Computed values

compound; space group; observed; method; remark; result
Gd12Ru2Cu3Ag2; Imm2; -; r2SCAN meta-GGA; the magnetic order is undecided; "highest magnetic moment on any atom 7.22 Bohr magnetons; saturation magnetisation μ_0M_s 2.18 T; magnitude of the spin polarisation of the Fermi-level density of states 10 %; energy change from FM to the most stable non-FM ordering 1 meV per magnetic atom"
MoVCrO6; P42nm, tetragonal; -; r2SCAN meta-GGA; the magnetic order is undecided; "highest magnetic moment on any atom 2.35 Bohr magnetons; saturation magnetisation μ_0M_s 0.63 T; magnitude of the spin polarisation of the Fermi-level density of states 100 %; energy change from FM to the most stable non-FM ordering 1 meV per magnetic atom"
Na7Fe2O2Cl9; Immm; -; r2SCAN+U+rVV10; -; "highest magnetic moment on any atom 3.91 Bohr magnetons; saturation magnetisation μ_0M_s 0.00 T; energy change from FM to the most stable non-FM ordering -100 meV per magnetic atom"
VCrF5; C2/c, monoclinic; saturation moment per atom 0.123 μB; r2SCAN+U; -; "highest magnetic moment on any atom 3.06 Bohr magnetons; saturation magnetisation μ_0M_s 0.00 T; energy change from FM to the most stable non-FM ordering -1.5 meV per magnetic atom"
V3O7; C2, monoclinic; -; r2SCAN meta-GGA; the magnetic order is undecided; "highest magnetic moment on any atom 0.55 Bohr magnetons; saturation magnetisation μ_0M_s 0.04 T; energy change from FM to the most stable non-FM ordering 0.0 meV per magnetic atom"
Cr5Li2O7; P-1, triclinic; -; r2SCAN+U; -; "highest magnetic moment on any atom 3.02 Bohr magnetons; saturation magnetisation μ_0M_s 0.00 T; energy change from FM to the most stable non-FM ordering -102 meV per magnetic atom"
Mn3Ca7F20; P2/m, monoclinic; -; r2SCAN+U; -; "highest magnetic moment on any atom 4.42 Bohr magnetons; saturation magnetisation μ_0M_s 0.00 T; energy change from FM to the most stable non-FM ordering -2 meV per magnetic atom"
In3Gd; Pm-3m, cubic; -; r2SCAN meta-GGA; -; "highest magnetic moment on any atom 7.22 Bohr magnetons; saturation magnetisation μ_0M_s 0.00 T; magnitude of the spin polarisation of the Fermi-level density of states 0.0 %"